Computed values

CuMg<sub>2</sub>Sc [I4/mmm]
functional: r2SCAN
volume: 19.5 Å³/atom

FeBaN<sub>2</sub> [Cmce]
functional: r2SCAN
density: 5.81 g/cm³
energy above competing phases: -18 meV/atom
cohesive energy: 4.65 eV/atom

MoLuO<sub>4</sub> [P-1]
functional: r2SCAN0
computed band gap: 2.94 eV

huntite-type SmAl3(BO3)4
functional: HSE06
remark: 4f levels left out
computed least direct gap: 7.33 eV

AlSrSiN<sub>3</sub> [P2<sub>1</sub>]
functional: strained cells' levels (r2SCAN, without spin-orbit coupling)
holes' deformation potential: 2.4 eV

Y2HgO4 [C2/m]
functional: r2SCAN
volume: 14.8 Å³/atom

WSn2 [Fddd]
functional: Eliashberg theory (on r2SCAN's linear response, with PBEsol's spin-orbit correction)
Sommerfeld coefficient γ in r2SCAN, with any correction for spin-orbit coupling: 3.79 mJ/(mol K²)
superconducting temperature by anisotropic Eliashberg theory in r2SCAN, with any correction for spin-orbit coupling: 0.1 K
electron-phonon coupling λ: 0.31
superconducting temperature by isotropic Eliashberg theory in r2SCAN, with any correction for spin-orbit coupling: 0.0 K
product of λ and the phonons' mean square energy in r2SCAN, with any correction for spin-orbit coupling: 73 meV²
logarithmic mean energy of the phonons that couple: 13.9 meV

Y<sub>5</sub>Te<sub>4</sub>I [I4/m]
functional: r2SCAN+rVV10
shear modulus: 21 GPa
Young's modulus: 57 GPa

Zn<sub>5</sub>Dy<sub>4</sub>Ca [P4/mmm]
functional: PBEsol
logarithmic mean energy of the phonons that couple: 10.1 meV
London penetration depth without defects: 81 nm
coherence length without defects: 85 nm
spread of the superconducting gap over the Fermi surface: 35 %
product of λ and the phonons' mean square energy: 102 meV²

Ta<sub>3</sub>Ba<sub>2</sub>RbO<sub>10</sub> [P4/mmm]
functional: r2SCANh
computed least direct gap: 3.69 eV
computed band gap with spin-orbit coupling: 3.31 eV
density: 7.22 g/cm³
energy above competing phases: 12 meV/atom

ordered Cd<sub>0.75</sub>Zn<sub>0.25</sub>S [P-43m]
functional: Boltzmann equation in the hybrid HSE06
share of the lattice thermal conductivity that is tunnelling between modes at 300 K by the Boltzmann equation in HSE06: 1.18 %
ratio of the best direction's lattice thermal conductivity to the worst's at 300 K by the Boltzmann equation in HSE06: 1.00
lattice thermal conductivity in its worst direction at 300 K by the Boltzmann equation in HSE06: 13.22 W/(m K)
mean width of the phonons, as a share of their frequency, at 300 K by the Boltzmann equation in HSE06: 0.76 %
mean lattice thermal conductivity in HSE06 at 300 K: 13.22 W/(m K)

GaCrTeO6 [P42nm]
functional: r2SCAN+U
bulk modulus: 218 GPa

(110)-oriented A15 PtV<sub>3</sub> surface
functional: r2SCAN
work function: 3.98 eV

SnLi<sub>2</sub>SeS<sub>2</sub> [Cmc2<sub>1</sub>]
functional: HSE06+D3
magnetic moment: 0.00 μB/atom

hexagonal C40 TiSi<sub>2</sub>
functional: phonons alone in r2SCAN, at 300 K
mean free path of electrons at 300 K in r2SCAN, with any correction for spin-orbit coupling: 9.7 nm
phonon-limited resistivity at 300 K in r2SCAN, with any correction for spin-orbit coupling: 13.66 μΩ cm

(112)-oriented MoHfSi surface [Pnma]
functional: r2SCAN+rVV10
work function: 4.33 eV

Cr<sub>4</sub>SmLa<sub>3</sub>O<sub>12</sub> [Pm]
functional: r2SCAN+U
shear modulus: 100 GPa
Young's modulus: 255 GPa

AuY<sub>4</sub>Te<sub>3</sub> [Cmmm]
functional: r2SCAN+rVV10
remark: without scattering by electrons; metallic, and in good metals electrons carry most of the heat; the lattice part leaves out scattering by electrons, so may be too high
lattice thermal conductivity along a at 300 K by the Boltzmann equation in r2SCAN: 9.93 W/(m K)
lattice thermal conductivity along b at 300 K by the Boltzmann equation in r2SCAN: 7.37 W/(m K)
lattice thermal conductivity along c at 300 K by the Boltzmann equation in r2SCAN: 9.49 W/(m K)
mean lattice thermal conductivity with one isotope of each element at 300 K by the Boltzmann equation in r2SCAN: 9.09 W/(m K)
lattice thermal conductivity in its best direction at 300 K by the Boltzmann equation in r2SCAN: 9.93 W/(m K)

Au<sub>2</sub>GeF<sub>8</sub> [P-1]
functional: Boltzmann equation in r2SCAN+rVV10
share of the lattice thermal conductivity that is tunnelling between modes at 300 K by the Boltzmann equation in r2SCAN: 8.07 %
ratio of the best direction's lattice thermal conductivity to the worst's at 300 K by the Boltzmann equation in r2SCAN: 3.51
lattice thermal conductivity in its worst direction at 300 K by the Boltzmann equation in r2SCAN: 0.93 W/(m K)
mean width of the phonons, as a share of their frequency, at 300 K by the Boltzmann equation in r2SCAN: 2.61 %
mean lattice thermal conductivity in r2SCAN with dispersion forces at 300 K: 2.42 W/(m K)

(11-22)-oriented NiKIO<sub>6</sub> surface [P312], spin polarization neglected
functional: r2SCAN+U
ionization potential: 5.49 eV

(010)-oriented Mg<sub>3</sub>Te<sub>2</sub>Se surface [Cmc2<sub>1</sub>]
functional: r2SCAN+rVV10
surface energy: 0.48 J/m2

LaZnGa3 [I4mm]
functional: r2SCAN
formation energy: -0.59 eV/atom

(010)-oriented Bi<sub>4</sub>La<sub>5</sub>Se surface [Immm]
functional: r2SCAN
work function: 3.29 eV

ordered Cs<sub>0.5</sub>Rb<sub>0.5</sub>O [P-62m]
functional: a thermal average over PBEsol's bands (fitted to HSE06's)
electrons' conductivity mass on HSE06's bands: 0.765 mₑ